First-principles data

Sb2POBr (space group P4/nmm)
functional: SevenNet-0 (machine-learned potential)
lowest optical phonon at the zone centre (negative if imaginary): -94.64 cm⁻¹